DFT results

When AsBaBiOSr₃ (I4mm) is calculated with r²SCAN+D3(BJ)-ATM, the directionally averaged hole effective mass (harmonic mean) is 0.307 m0 and the mixing energy relative to Sr₄AsBiO and Ba₄AsBiO in the I4mm structure is -12.47 meV per atom.
When ScAsO4 (Pbcn) is calculated with r²SCAN, the directionally averaged hole effective mass (harmonic mean) is 4.185 m0 and the highest Gamma-point phonon wavenumber of the calculated cell is 861.6 cm⁻¹.
We ran GGA-PBEsol on AuH₅Na₂ (I4mm) and found that its directionally averaged hole effective mass (harmonic mean) is 0.568 m0, its modulus of rigidity (Hill average) is 12.66 GPa, its Hill-averaged Young's modulus is 31.54 GPa, its c11 is 36.94 GPa and its c12 is 12.17 GPa.
When BaKSb (P6₃/mmc) is calculated with r²SCAN, the directionally averaged hole effective mass (harmonic mean) is 0.208 m0.
When ordered Cd₀.₂Zn₀.₈O (R3m) is calculated with r²SCAN+D4, the directionally averaged hole effective mass (harmonic mean) is 0.517 m0.
When TiSiC2 (R3m) is calculated with r²SCAN (remark: doubtful), the directionally averaged hole effective mass (harmonic mean) is 0.768 m0.
When ZrGeO4 (I41md) is calculated with r²SCAN, the directionally averaged hole effective mass (harmonic mean) is 1.757 m0.
When InSe₃Y (R3c) is calculated with GGA-PBEsol, the directionally averaged hole effective mass (harmonic mean) is 1.173 m0, the modulus of rigidity (Hill average) is 15.24 GPa, the Hill-averaged Young's modulus is 42.25 GPa, the c11 is 90.92 GPa, the c12 is 59.86 GPa and the c13 is 46.83 GPa.
When Rb3TaTe2Po2 (Fmm2) is calculated with GGA-PBEsol, the directionally averaged hole effective mass (harmonic mean) is 0.702 m0 and the highest Gamma-point phonon wavenumber of the calculated cell is 215.1 cm⁻¹.
When AlPSSe₃ (P1) is calculated with r²SCAN+D3(BJ), the directionally averaged hole effective mass (harmonic mean) is 0.779 m0.
We ran LDA (VWN) on CaGa₄O₈Zn (F4̄3m) (remark: doubtful) and found that its directionally averaged hole effective mass (harmonic mean) is 3.851 m0.
When CuGeS₄Tl (I4̄) is calculated with TASK, the directionally averaged hole effective mass (harmonic mean) is 0.505 m0.
We ran HSE06 on Al₇As₂InN₅P (Pm) and found that its directionally averaged hole effective mass (harmonic mean) is 0.414 m0 and its mixing energy relative to InAl₇N₅P₃ and InAl₇N₅As₃ in the Pm structure is 8.631 meV per atom.
When GaVO4 (Cmcm) is calculated with TASK, the directionally averaged hole effective mass (harmonic mean) is 1.847 m0.
We ran TASK on O₆ScSr₂Ta (I4/m) (remark: doubtful) and found that its directionally averaged hole effective mass (harmonic mean) is 2.067 m0.
When BaBi₂HfO₈ (C2/m) is calculated with r²SCAN+D3(BJ)-ATM (remark: doubtful), the directionally averaged hole effective mass (harmonic mean) is 2.318 m0.
When AsCdGaS (R3m) is calculated with r²SCAN, the directionally averaged hole effective mass (harmonic mean) is 0.148 m0.
We ran r²SCAN+rVV10 on HgSiAsH (P3m1) and found that its directionally averaged hole effective mass (harmonic mean) is 0.618 m0.
When Br₆CsSbZn (P312) is calculated with r²SCAN (remark: doubtful), the directionally averaged hole effective mass (harmonic mean) is 5.914 m0.
When LaPbO2Br (I4mm) is calculated with WC, the directionally averaged hole effective mass (harmonic mean) is 2.679 m0.
When RbSbSn (P3m1) is calculated with TM, the directionally averaged hole effective mass (harmonic mean) is 0.219 m0.
When Ca4HgO5 (I4/m) is calculated with HSE06 (remark: doubtful), the directionally averaged hole effective mass (harmonic mean) is 1.445 m0.
When BeCd₂HgTe₄ (I4̄2m) is calculated with WC, the directionally averaged hole effective mass (harmonic mean) is 0.146 m0.
When O₄PbSr₃ (I4mm) is calculated with LDA, the directionally averaged hole effective mass (harmonic mean) is 0.371 m0 and the highest Gamma-point phonon wavenumber of the calculated cell is 438.3 cm⁻¹.
We ran WC on KLaSe₂ (R3̄m) (at the lattice parameters of RbLaSe₂) and found that its directionally averaged hole effective mass (harmonic mean) is 0.631 m0.
When AgBa₂LiSb₂ (P6̄m2) is calculated with GGA-PBEsol, the directionally averaged hole effective mass (harmonic mean) is 0.106 m0, the modulus of rigidity (Hill average) is 27.48 GPa, the Hill-averaged Young's modulus is 66.96 GPa, the c11 is 89.77 GPa and the c12 is 24.06 GPa.
We ran AM05 on AlAs₃GaIn (Cm) and found that its directionally averaged hole effective mass (harmonic mean) is 0.098 m0.
When SrCa2F6 (P-31m) is calculated with r²SCAN+D3(BJ) (remark: doubtful), the directionally averaged hole effective mass (harmonic mean) is 3.695 m0.
We ran LDA on Bi2P2Te4I3Br (Cm) and found that its directionally averaged hole effective mass (harmonic mean) is 0.410 m0.
When GaNbO₄ (F4̄3m) is calculated with mBEEF (remark: doubtful), the directionally averaged hole effective mass (harmonic mean) is 4.201 m0.
When FSeY (P6̄m2) is calculated with r²SCAN, the directionally averaged hole effective mass (harmonic mean) is 0.526 m0.
We ran optB88-vdW on LiCuHfBr6 (R3) and found that its directionally averaged hole effective mass (harmonic mean) is 1.802 m0.